Calculated properties

| Compound | System | Method | Remark | In 1s XPS binding energy shift (initial-state approximation) referenced to the mean of all In sites in the defect-free film [eV] | In 1s BE shift (initial state only, same atom, defective minus pristine) [eV] |
|---|---|---|---|---|---|
| InGaZnO4 quenched into the amorphous state at 3 K ps⁻¹ | In atom (bonded to 6 O; to 5 O without the defect; 3.53 Å from the defect) at an O vacancy holding one H (charge +1; as H on metal; the missing O was bonded to 2 In, 1 Ga and 1 Zn; nearest metals In at 2.1 Å, Zn at 2.2 Å, Ga at 2.2 Å, In at 2.8 Å and Ga at 3.3 Å) | DFT (r2SCAN) | not checked against measurements; a learned potential made the glass; includes a lasting rearrangement of the glass; without the cell's charged background, about 0.2 eV higher per unit of positive charge; with the core hole its sign may differ | -0.29 | -0.05 |
| a-In2O3 | In atom (bonded to 5 O; 2.92 Å from the defect) at an O vacancy holding one H (charge -1; as H on metal; the missing O was bonded to 3 In; nearest metals In at 1.8 Å, In at 1.9 Å, In at 2.2 Å, In at 3.5 Å and In at 3.5 Å) | DFT (r2SCAN) | not checked against measurements; a learned potential made the glass; it may ionize in a larger cell; metals trap two of the electrons, and in HSE06 such forms are almost never as stable as charge +1; without the cell's charged background, about 0.2 eV higher per unit of positive charge; with the core hole its sign may differ | 0.14 | 0.06 |